Calculated properties

At the r²SCAN+rVV10 level, In-substituted wurtzite AlN (8.33% cation-site substitution) ((0001) film at 0% biaxial strain, one quasi-random Al44In4N48 cell, single domain) (remark: not checked against measurements) shows an e33 of 1.44 C/m2, an e31 of -0.60 C/m2, an e15 of -0.34 C/m2 and an effective piezoelectric stress coefficient e31,f of a clamped film of -1.01 C/m2.
At the DFT-HSE06 level, Cu on Hf's site in monoclinic HfO2 (space group P21/c) (charge -1, spin 1, about C1 symmetry, nucleus: Hf with 7 O at 2.04 to 2.24 Å, 3.08 Å from the atom with the most spin) (remark: the ground state is unsure) shows a Voronoi spin population of the atom of -0.004 electrons and an atomic d spin population ρ_d (PAW sphere) of -0.005 electrons.
At the DFT-PBEsol level, substitutional Sn on the Al site in zinc-blende aluminum phosphide (space group F-43m) (charge +1) shows a d_Sn–P (4 nearest P) of 2.50 angstrom and a k_stretch(Sn–P) for the 4 nearest P atoms of 7.2 eV/Å².
At the r²SCAN+rVV10 level, an unsupported (001) nanosheet comprising 12 cationic layers of m-ZrO2 (P21/c) (bare) (remark: not checked against measurements) shows a diagonal component of the surface stress tensor along the 5.13 Å cell edge (tension positive) of 2.84 N/m, a surface stress ⊥ 5.13 Å cell edge (+ tensile, − compressive) of 4.30 N/m and an absolute shear surface stress along the 5.13 Å lattice vector of 5.23 N/m.
According to r²SCAN+rVV10, a C atom (in C2H5Zn; bonded to 2 H, C and Zn) of the adsorbed product of the step O-H* + ZnEt2 → O-ZnEt* + C2H6 on anatase TiO2(001) hydroxylated to 4.7 terminal OH groups/nm² (coverage 0.78 per nm²) (remark: the real surface's full reconstruction is left out; the product may have lower forms) has a d_C-H of 1.09 angstrom, a d(C–C) of 1.53 angstrom, a d_C-Zn of 1.93 angstrom and a vertical position with respect to the top non-H surface atom prior to adsorption of 2.9 angstrom.
At the ωB97X-D3(BJ) level, gaseous SnH3Cl⁻ (doublet, anion of: chlorotrihydridotin) shows a ∠(H–Sn–H)_max of 103 degrees.
According to rev-vdW-DF2, Ni(cyclo[C(CHCH3)CHCHCHCH])(EtCp) adsorbed on Ni/Si-terminated NiSi(111) (remark: some starts fell apart, so it may be short-lived) has a net adsorbate charge (Bader partitioning of the electron density) of -2.66 e, a Δφ on adsorption at 1.54 nm² per adsorbate of -0.95 eV and a largest harmonic frequency of the adsorbed species of 3137 cm-1.
At the LAK on r²SCAN geometries level, an O atom (bonded to 1 In and 2 Ga; 3.73 Å from the defect) at interstitial H (charge -1; as H on metal; nearest metals In at 1.8 Å, In at 2.6 Å, In at 3.2 Å, In at 3.4 Å and Ga at 3.4 Å) in amorphous indium gallium zinc oxide with an atomic ratio of In:Ga:Zn = 1:2:1 (remark: such values missed their lab check; a learned potential made the glass; usually not the lowest form at this charge) shows a ¹⁷O quadrupole coupling constant (C_Q) of 5.63 MHz.
According to transition-state theory on HSE06-D3(BJ)//r²SCAN+rVV10 (no better than guessing on published processes), the initial uptake of PCl3 with no inhibitor on Si0.5Ge0.5(100)-(2×1), with one H on each dimer atom versus amorphous SiO2 with 4.1 OH per nm² (precursor at 10 Pa) (remark: r2SCAN+rVV10 missed its lab check on sticking probabilities; first steps on ideal surfaces, not a film's selectivity; one patch of a glass that a learned potential made; the limits are for a further step that takes 1 s or no time; the slab has a lower form; this approach missed its lab check on selectivity; uptake on H-terminated SiGe may be too low) has a lower-bound Δlog₁₀(uptake rate) at 500 °C (H-terminated SiGe minus SiO2) of -0.6, a lower-bound Δlog₁₀(uptake rate) at 600 °C (H-terminated SiGe minus SiO2) of -1.7, an upper bound of the log10 uptake rate on hydrogen-terminated SiGe relative to SiO2 at 500 °C of 0.4 and an upper bound of the log10 uptake rate on hydrogen-terminated SiGe relative to SiO2 at 600 °C of 0.3.
At the DFT-HSE06 level, a Si-site vacancy in 4H-silicon carbide (space group P63mc) (4H polytype, charge -1, spin 3/2, on the hexagonal site of Si, about C3v symmetry, nucleus: Si with 4 C at 1.83 to 1.91 Å, 1.83 Å from the atom with the most spin, mean of 9 alike) shows a Voronoi spin population of the atom of 0.009 electrons, a spin-up minus spin-down s occupation in the atom's PAW sphere of -0.003 electrons, a local p-channel spin population (PAW-sphere projection) of -0.006 electrons and an atomic d spin population ρ_d (PAW sphere) of 0.009 electrons.
At the transition-state theory with Eckart tunneling on ωB97M-V//ωB97X-D3(BJ) level, gas-phase ligand exchange between MoCl5 and SiH2I2 to form MoCl4I and SiH2ClI (remark: not checked against measurements) shows a log₁₀[k_∞(100 °C)/(cm³ molec⁻¹ s⁻¹)] of -25.1, a log₁₀[k_∞(200 °C)/(cm³ molec⁻¹ s⁻¹)] of -23.1, a log₁₀[k_∞(300 °C)/(cm³ molec⁻¹ s⁻¹)] of -21.8 and a log₁₀[k_∞(400 °C)/(cm³ molec⁻¹ s⁻¹)] of -20.9.
According to PBE0-D3(BJ)//ωB97X-D3(BJ), OAc⁻ formation from Mg(OAc)2 by gas-phase DEA with loss of neutral Mg(OAc) (remark: not checked against measurements) has an E_th (thermochemical, 0 K) of 2.26 eV.
According to r²SCAN ΔSCF on r²SCAN+rVV10 geometries, a C atom (bonded to 2 H, N and C; one of 2 alike) of gaseous bis(1-dimethylamino-2-methyl-2-propoxo)nickel (Ni(dmamp)2) (isolated molecule) (remark: its lab check passed, but lacked some of these elements) has a C 1s CEBE (vs. vacuum, calibrated to one measured line) of 290.72 eV, a shift in C 1s core ionisation energy relative to carbon attached to 4 H in CH4 gas of -0.12 eV, a C 1s initial-state shift vs. C bound to 4 H in CH4(g) of 1.18 eV and a C 1s core-level shift minus its initial-state part, relative to C bonded to 4 H in gas-phase CH4 of -1.30 eV.
According to DD-PBE0 on HSE06 geometries, the complex formed by C at a substitutional site and interstitial H in diamond cubic silicon (charge 0, spin 1/2, about C3v symmetry, nucleus: Si with 4 Si at 2.31 to 2.35 Å, 2.31 Å from the atom with the most spin, mean of 3 alike) has a Voronoi spin population of the atom of 0.019 electrons.
According to harmonic transition-state theory on r²SCAN+rVV10//rev-vdW-DF2, the reaction CH3C(C)CHC(CH3)CHO* + O* → CH3C(C)CHC(CH3)CO* + OH* on Ru(0001) (remark: the same calculation in rev-vdW-DF2 missed its lab check on barriers; a lower path, on which other bonds change too, may exist) has a lg(k_f/s⁻¹) at 200 °C, site-normalised, unit coverages of -3.2, a lg(k_f/s⁻¹) at 300 °C, site-normalised, unit coverages of -0.3, a lg(k_f/s⁻¹) at 400 °C, site-normalised, unit coverages of 1.7 and a log10 of the backward rate constant in site⁻¹ s⁻¹ at 300 °C and unit coverages of -0.5.
According to PBEsol on r²SCAN geometries, a single interstitial Na atom in a-Ta3N5 (charge +1, mean over cells) (remark: not checked against measurements; a learned potential made the glass) has a migration barrier over 10 Å from the lowest-energy site of 3.65 eV.
According to HSE06+rVV10 on r²SCAN+rVV10 geometries, one Zn atom on freestanding graphene containing a 55-77 Stone-Wales defect (remark: the same calculation in r2SCAN+rVV10 missed its lab check) has an E_ads at the most favorable site, referenced to the isolated atom, positive for binding of 0.18 eV, a transition-state energy relative to the isolated atom, for passage through the sheet of 5.93 eV, a ΔE at the most stable site, relative to an adatom on the defect-free sheet of -0.03 eV and a transition-state energy for passing through the sheet, relative to an adatom on the pristine sheet of 6.08 eV.
At the ωB97M-V/SMD//B3LYP-D4 with no outer waters level, C2H2O2S²⁻ coordination to aqueous [Cu(H2O)4]⁺ forming [Cu(C2H2O2S)(H2O)2]⁻ with loss of 2 H2O (ligand, in any protonation state: thioglycolate) (remark: this method missed its lab check; the method's mean absolute error on like measurements is 8.1 log units) shows a log K for binding at 25 °C of 21.2 and a standard molar Gibbs energy of reaction at 25 °C of -121.2 kJ/mol.
At the r²SCAN+rVV10 level, the reaction Si-C + H2O → Si-OH + H-C of one molecule with one Si-C bond in amorphous SiBCN network in which 8% of the atoms are hydrogen (simulation cell Si28B24N54C8H10) (at the bond with the lowest transition state found) (remark: barely checked against measurements; the glass is a bond-switching model; this glass's gap and easiest reactions may be those of defects; probably about 0.2 eV too low, to judge by coupled cluster on molecules; the molecule may have easier ways to react; a higher saddle may lie on the way) shows an E_TS − E(lowest state of the molecule beside the bond) of 0.37 eV.
At the ωB97M-V//ωB97X-D3(BJ) level, gaseous Sb(NH2)3 (name: triamidoantimony) shows a N 2p component of the MO emptied upon vertical ionization of 55 %, a Sb 5p component of the MO emptied upon vertical ionization of 26 %, a Sb 5s component of the MO emptied upon vertical ionization of 14 % and a r_rms of the orbital vacated on vertical ionisation of 1.9 angstrom.
At the RPBE//rev-vdW-DF2 level, the dissociation of adsorbed BI3 into adsorbed BI2 and I on Cu(111) (remark: the top lies below the separated reactants or products) shows a forward barrier E_a,fwd, referenced to the adsorbed reactant of -0.01 eV and an E_TS − E(gas-phase reactant) of -0.33 eV.
At the DFT-r2SCAN level, the hcp Zr (31-43) twin boundary (remark: may depend on the cell's size) shows a smallest distance between two Zr atoms of 2.84 angstrom.
According to HSE06 (partly with r²SCAN force constants) + T-matrix and Boltzmann transport, a vacancy on the O sublattice of rutile tin dioxide (neutral, 1e20 defects/cm³, averaged over directions) (remark: the same calculation in r2SCAN missed its lab check; a lower structure may have been missed; this charge state may not be the stable one) has a 200 K lattice thermal conductivity of 39.8 W/m-K, a 400 K lattice thermal conductivity of 22.4 W/m-K and a 600 K lattice thermal conductivity of 15.7 W/m-K.
According to harmonic transition-state theory on r²SCAN+rVV10//rev-vdW-DF2, the decomposition of surface-bound Ni(CO)3 to surface-bound Ni(CO)2 and CO on silicon-terminated NiSi2(111) (remark: the same calculation in rev-vdW-DF2 missed its lab check on barriers; the saddle has no imaginary mode on a rigid slab) has a 200 °C forward rate constant, log10(k/s⁻¹) of 8.7, a 300 °C forward rate constant, log10(k/s⁻¹) of 9.3, a 400 °C forward rate constant, log10(k/s⁻¹) of 9.8 and a log10 of the backward rate constant in site⁻¹ s⁻¹ at 300 °C and unit coverages of 12.5.